Calculated properties

[r2SCAN+SOC] monoclinic Pd4AuIn (C2/m), pressurized to 9 GPa: calculated VBM–CBM gap = 0.00 eV